Simulation summary

clean Mo(110), O atom (bonded to C and Si, and to Mo of the surface; one of 2 alike) of intact adsorbed SiPh(OMe)3, at a coverage of 0.65/nm²
functional: RPBE ΔSCF on r²SCAN+rVV10 geometries
remark: its lab check passed, but had no case like this
core-level O 1s binding energy (from the Fermi level, calibrated to one measured line): 533.22 eV

amorphous In-Ga-Zn-O (In:Ga:Zn = 2:1:3), In atom (bonded to 5 O; 2.83 Å from the defect) at interstitial H (charge -1; as a hydroxyl; nearest metals Zn at 2.4 Å, Zn at 2.5 Å, Ga at 2.5 Å, In at 2.8 Å and Ga at 3.0 Å)
functional: DFT (r2SCAN)
remark: not checked against measurements; a learned potential made the glass; metals trap two of the electrons, and in HSE06 such forms are almost never as stable as charge +1; includes a lasting rearrangement of the glass; without the cell's charged background, about 0.2 eV higher per unit of positive charge; with the core hole its sign may differ
initial-state In 1s binding-energy shift (relative to its element's mean in the defect-free film): 0.06 eV
initial-state In 1s binding-energy shift (relative to the same atom without the defect): 0.09 eV